Calculated properties

- TlAgBeF₄ (#11): r²SCAN nearest neighbours (Be–F) 1.55 Å, nearest neighbours (Ag–F) 2.35 Å, nearest neighbours (Tl–F) 2.70 Å
- SiC (P42/mnm): r²SCAN nearest neighbours (Si–C) 1.86 Å
- Pt2AuSi4 (R-3m): r²SCAN nearest neighbours (Pt–Si) 2.42 Å, nearest neighbours (Pt–Au) 2.68 Å
- FeBr3 (P1): r²SCAN+U+rVV10 nearest neighbours (Fe–Br) 2.28 Å
- MgCuAg2 (Fm-3m): r²SCAN nearest neighbours (Cu–Ag) 2.74 Å, nearest neighbours (Mg–Ag) 2.74 Å
- CeSCl (#14): r²SCAN+rVV10 nearest neighbours (Ce–S) 2.81 Å, nearest neighbours (Ce–Cl) 2.92 Å
- C₅H₆N₂O₅ (#2): r²SCAN+rVV10 nearest neighbours (H–O) 0.97 Å, nearest neighbours (H–N) 1.03 Å, nearest neighbours (C–H) 1.08 Å, nearest neighbours (C–O) 1.22 Å, nearest neighbours (C–C) 1.36 Å
- ordered In₀.₅Al₀.₅PSe₄ (#16): r²SCAN+rVV10 nearest neighbours (P–Se) 2.23 Å, nearest neighbours (Al–Se) 2.39 Å, nearest neighbours (In–Se) 2.58 Å
- PbSn2GeTe4 (P2/m): r²SCAN+rVV10 nearest neighbours (Ge–Te) 3.07 Å, nearest neighbours (Sn–Te) 3.11 Å, nearest neighbours (Pb–Te) 3.18 Å
- CeCoGa (#12): r²SCAN nearest neighbours (Ce–Co) 2.11 Å, nearest neighbours (Co–Ga) 2.49 Å
- Sr₂MgRhO₅ (#36): r²SCAN nearest neighbours (Mg–O) 1.93 Å, nearest neighbours (Rh–O) 2.01 Å, nearest neighbours (Sr–O) 2.42 Å
- CuP2O6 (C2/c): r²SCAN+U nearest neighbours (P–O) 1.49 Å, nearest neighbours (Cu–O) 1.91 Å